Simulation summary

LDA gives the (100) surface of Mn2B (I4/mcm) (7.5 Å film) (remark: doubtful: the pseudopotential, basis or grid may have caused an error) a WF of 2.97 eV.

PBEsol predicts that the (100) surface of Ca3Ag2 (P4/mbm) (12.0 Å film) has a WF of 2.98 eV.

PBEsol predicts that the (100) surface of CaRuRhC2 (I-4m2) (3.7 Å film) (remark: doubtful) has a WF of 4.86 eV.

TASK predicts that the Cu3 Sr1 (112̄0) surface (R3̄m, rhombohedral) (slab thickness = 6.2 Å) has a WF of 3.05 eV.

r2SCAN gives the C1 N4 V1 Zr4 (110) surface (I4mm, tetragonal) (slab thickness = 6.8 Å) a WF of 2.53 eV.

HSE06 gives a (100) surface slab of Ag8 Ge1 (~9 Å thick) a WF of 4.17 eV.

HSE06 gives the Al2 Cr1 Ir1 (110) surface (Fm3̄m, cubic) (slab thickness = 6.4 Å) a WF of 4.81 eV.

r2SCAN gives the Mo2 Sb3 (100) surface (C2/m, monoclinic) (slab thickness = 5.9 Å) a WF of 5.03 eV.

PBEsol predicts that the As1 Hf1 Rh1 (101̄0) surface (P6̄2m, hexagonal) (slab thickness = 17.2 Å) has a WF of 3.75 eV.

r2SCAN+SOC gives the N5 Nb1 Y4 (110) surface (I4, tetragonal) (slab thickness = 15.8 Å) a WF of 2.43 eV.

HSE06 gives the Ag1 Au2 (001) surface (I4/mmm, tetragonal) (slab thickness = 6.1 Å) a WF of 4.90 eV.

r2SCAN gives the Hf1 Nb2 Sn1 (100) surface (P2₁/m, monoclinic) (slab thickness = 4.2 Å) a WF of 3.98 eV.

r2SCAN gives a (001) film of CaLaSi2 (about 13 Å thick (on the ordered crystal's own axes), with Ge for the outermost Si) a WF of 3.68 eV.

HISS predicts that the (010) surface of Y3Ni2Si2 (Immm) (10.1 Å film) has a WF of 3.70 eV.

PBEsol predicts that the Ag1 Au1 Cu1 Pd1 (110) surface (P4mm, tetragonal) (slab thickness = 6.1 Å) has a WF of 4.98 eV.

r2SCAN+rVV10 predicts that the Hf3 Ni2 Ta1 (110) surface (Fmm2, orthorhombic) (slab thickness = 8.8 Å) has a WF of 4.02 eV.